DFT results

| Compound | Space group | Case | Theory | Energy of the first inflection in the oxygen K-edge XANES in the full core-hole (FCH) approximation [eV] | Position of the lowest-energy peak in the oxygen K-edge X-ray absorption spectrum calculated with a full 1s core hole [eV] | Cross-section σ at the first oxygen K-edge NEXAFS peak with a full 1s hole [Mb] | Energy of the strongest O K-edge peak (full core hole) [eV] |
|---|---|---|---|---|---|---|---|
| HfMo2O8 (hafnium molybdenum oxide) | P63/m | element: O, hole: whole | r2SCAN, with a whole hole | 530.7 | 531.4 | 0.971 | 533.1 |
| Li12Al13O26 (lithium aluminum oxide) | R-3 | element: O, hole: whole | r2SCAN, with a whole hole | 536.5 | 537.8 | 1.707 | 537.8 |